Mo (molybdenum) in Im-3m, no. 229, [-111] step on the (211) surface, unreconstructed, one layer high, from the vicinal (734) surface with terraces 15.5 Å wide; DFT-PBEsol; decrease in step formation energy per step period upon structural relaxation -103 meV; number of extra broken bonds per step period relative to the terraces (3.25 Å cutoff) 0.0; period along the step edge 2.71 Å; ledge height 1.28 Å
B substituting for Si at the metastable form of the coincidence interface of C54 TiSi2(001) with N-terminated wurtzite AlN(000-1), substituting on the most open Si site, one solute atom per 0.79 nm², matched at 4:9 surface cells, rotated by 0.1°, AlN strained by 2.5% and 1.9%, with a the shortest axis and c the longest; DFT (r2SCAN) (remark: not checked against measurements; an idealized interface, with no sites tried inside the AlN; the clean interface may be only metastable; the solute relaxes over 1 Å off that site); energy change on moving the solute from a substitutional site in bulk TiSi2 to the segregation site -1.08 eV
alpha-quartz SiO2 in P3221, B on Si's site next to N on O's site, charge 0, spin 1, about C1 symmetry, nucleus: B with 3 O at 1.42 to 1.43 Å and 1 N at 1.63 Å, part of the defect, 1.63 Å from the atom with the most spin; DD-PBE0 on HSE06 geometries (remark: the ground state is unsure; HSE06, which gave the structure, may spread the hole too far); a_iso(¹¹B) -12.7 MHz; b(¹¹B) (A∥ = a + 2b) 2.71 MHz; ¹¹B quadrupolar coupling constant CQ 1.52 MHz; Voronoi spin population of the atom -0.017 electrons
F occupying the oxygen site in amorphous 1:1:2 In-Ga-Zn oxide, at an O site originally bonded to Ga at 1.80 Å, Ga at 1.88 Å, Zn at 1.96 Å, Fermi level at the conduction band minimum, against ½F2 and ½O2; DFT (r2SCAN) (remark: a learned potential made the glass; not checked against measurements; one site in one model; in a larger cell the conduction band may take its electrons); formation energy of the defect in the -1 charge state 0.95 eV
amorphous In-Ga oxide (In:Ga = 2:1), O atom (bonded to 3 In and 1 Ga; 2.63 Å from the defect) at interstitial H (charge +1; as a hydroxyl; nearest metals Ga at 2.5 Å, Ga at 2.6 Å, Ga at 2.6 Å, In at 2.8 Å and In at 2.9 Å); DFT (r2SCAN) (remark: such values missed their lab check; a learned potential made the glass); ¹⁷O quadrupole coupling constant (C_Q) -1.68 MHz; quadrupole asymmetry parameter η 0.75
antipolar orthorhombic (Pbca) Hf0.5Zr0.5O2 with Sc on 6.25% of the cation sites and compensating vacancies on 1.56% of the O sites, clamped to the polar phase's (001) plane at 0% biaxial strain, in its own lowest orientation, one quasi-random Hf15Zr15Sc2O63 cell; DFT (r2SCAN) (remark: not checked against measurements); pseudocubic short-axis length 5.035 Å; intermediate pseudocubic lattice parameter 5.051 Å; longest pseudocubic axis 5.257 Å
CH3C* on Al/Co-terminated CoAl(110); rev-vdW-DF2; closest C(ads)–Co(surf) contact 1.83 Å; closest C(ads)–Al(surf) contact 2.41 Å; adsorbate C–C bond length 1.49 Å; internal C-H bond length of the adsorbate 1.10 Å
F on O's site in amorphous In-Ga-Zn oxide (In:Ga:Zn = 4:1:1), at an O site originally bonded to In at 2.08 Å, In at 2.12 Å, In at 2.13 Å; HISS (remark: a learned potential made the glass; not checked against measurements; one site in one model; the ion has left its site, so it's more like an interstitial near a neutral vacancy; includes a lasting rearrangement of the glass); (-1/+1) transition level below the conduction band -0.66 eV
adsorbed WF6 + adsorbed Si → adsorbed WF5 + adsorbed SiF on Si-terminated tetragonal WSi2(112); harmonic transition-state theory on optB88-vdW//rev-vdW-DF2 (remark: the same calculation in rev-vdW-DF2 missed its lab check on barriers; DFT didn't follow the whole path); 200 °C forward rate constant per site at unit coverages, log10(k/s⁻¹) 1.5; 300 °C forward rate constant per site at unit coverages, log10(k/s⁻¹) 3.4; 400 °C forward rate constant per site at unit coverages, log10(k/s⁻¹) 4.8
1st intermediate of Si-O cleavage by aq. HF2⁻ (Si(OH)F2-OSiH3, cluster model for SiO2), 4 further explicit waters, etchant at 1 mol/L, associative path; at this point: adduct; ωB97M-V/SMD//B3LYP-D4; Wiberg bond index of the Si–O bond to the leaving group 0.64; IAO atomic charge at the Si centre 1.99 e; IAO charge q(O) of the leaving atom -1.01 e
bare TiN(100), reaction C2H3O2* → C2H3O* + O* at a full inhibitor layer of acetic acid (bound by AcOH → C2H3O2* + ½ H2; 5.6 per nm²), 1.78 nm² cell; optB88-vdW//r2SCAN+rVV10 (remark: r2SCAN+rVV10 missed its lab check on layers' densities and losses); activation energy 2.22 eV
pristine Ir(111) surface, reaction NMe2* + H* → HNMe2 (ligand's removal by adsorbed hydrogen; following HNMe2 → NMe2* + H*), 1.02 nm² cell; transition-state theory on r2SCAN+rVV10 (remark: not checked against measurements; the products lie above the transition state); log10 of k in 1/s for the activated step at a temperature of 100 °C 3.4; log10 of k in 1/s for the activated step at a temperature of 200 °C 5.5; log10 of k in 1/s for the activated step at a temperature of 300 °C 6.9; log10 of k in 1/s for the activated step at a temperature of 400 °C 7.9
ZrO2 in the centrosymmetric, antipolar orthorhombic Pbca structure, clamped to the polar phase's (111) plane at +1% biaxial strain, in its own lowest orientation; DFT (LDA) (remark: not checked against measurements); energy relative to the polar o-phase (Pca2_1) film -8.9 meV per formula unit
2H-tungsten disulphide in P63/mmc, no. 194, interstitial Zn (Zn_i); G0W0 from r2SCAN + r2SCAN+rVV10 relaxation energies (remark: a lower state may be missing; not converged with the cell's size; not checked against measurements); (+1/+2) double donor level above the valence band 0.46 eV; (0/+1) donor level above the valence band 0.85 eV
charge-compensated W-doped polar orthorhombic Hf0.5Zr0.5O2 (Pca2_1) with W on 6.25% and vacancies on 3.12% of the cation sites, stress-free, one quasi-random Zr15Hf14W2O64 cell, uniform polarization reversal through the tetragonal structure; DFT (LDA) (remark: the same calculation in r2SCAN+rVV10 missed its lab check; the tetragonal structure is distorted; real films switch at far lower fields); forward intrinsic coercive field (maximum-slope estimate from the switching path) 14.6 MV/cm; theoretical intrinsic coercivity from the steepest slope of the polarization-reversal path, backward 11.8 MV/cm
electron-impact dissociative attachment of CF3CH2OH gas forming OCH2CF3 and H⁻, parent molecule: 2,2,2-trifluoroethanol; CCSD(T)//ωB97X-D3(BJ) (remark: not checked against measurements); 0 K thermochemical threshold energy 3.83 eV
gaseous IrI3, name: iridium triiodide; ωB97X-D3(BJ) (remark: a ground state's spin is unsure); Ir–I distance (center to ligand) 2.462 Å; θ_I-Ir-I 103 deg
SiHCl2_ads → SiCl2_ads + H_ads on silicon-terminated NbSi2(10-12); optB88-vdW//rev-vdW-DF2 (remark: not checked against measurements); ΔE_rxn (species adsorbed separately) -0.19 eV
an isolated pair of neutral He and Se atoms, lowest electronic state found, relative to the separate atoms; scalar-relativistic PBE0 (remark: not checked against measurements); two-body interaction energy at 0.3 Å separation 568.8 eV; two-body interaction energy at 0.35 Å separation 397.5 eV; two-body interaction energy at 0.4 Å separation 289.9 eV; two-body interaction energy at 0.45 Å separation 217.2 eV; two-body interaction energy at 0.5 Å separation 164.9 eV; two-body interaction energy at 0.6 Å separation 95.98 eV
Pca2_1 Hf0.5Zr0.5O2 (100) slab in vacuum (4 cation layers), polar axis c, Hf and Zr in alternate planes, with 2 H2O taken up on each face per 26 Å² cell; r2SCAN+rVV10 (remark: not checked against measurements; sensitive to the arrangement of H); vacuum level difference between the polar faces (positive minus negative) -0.31 eV; change in ionization potential relative to the bare film (from the bulk VBM, averaged over both surfaces) -1.58 eV
otherwise H-terminated Si(001)-2×1, band of the antisymmetric B-H stretch of BH2 bonded to Ge and Si (one mode per cell) at the reacting site after the step B2H6(g) → BH3* + BH3(g) (at the two atoms of one dimer (bare Si and bare Ge)), 2.4 nm² cell; rev-vdW-DF2 (remark: the product may have lower forms); ν̃_harm 2569 1/cm
monoclinic HfO2(-111) hydroxylated to 2.3 bridged and 2.3 terminal OH groups/nm², S atom (in CH3O3S; bonded to 3 O and C) of the adsorbed product of the step OH* + MeSO3H → O3SMe* + H2O, coverage 0.76 per nm²; PBEsol ΔSCF on r2SCAN+rVV10 geometries (remark: its lab check passed, but had no case like this; the product may have lower forms); S 2p3/2 binding energy (referenced to the vacuum level of the adsorbate-free surface, calibrated to one measured line) 173.48 eV
AlH2(hfac)* dissociation to AlH2* + hfac* on the (111) face of rhodium, hfac: hexafluoroacetylacetonate; r2SCAN+rVV10//rev-vdW-DF2 (remark: this method puts whole depositions too far uphill; a bond is so stretched that an adsorbate may be little more than its pieces; the slab's lower magnetic state isn't used); ΔE_rxn (species adsorbed separately) 0.78 eV
pair of neutral Hg and Pb atoms in vacuum, lowest electronic state found, classical scattering by the repulsive part of the potential, Pb striking Hg at rest, by laboratory energy; scalar-relativistic r2SCAN (remark: not checked against measurements); Sn(E = 203 eV) 642 eV Å²; Sn(E = 610 eV) 1290 eV Å²; Sn(E = 2033 eV) 2520 eV Å²; Sn(E = 6099 eV) 4350 eV Å²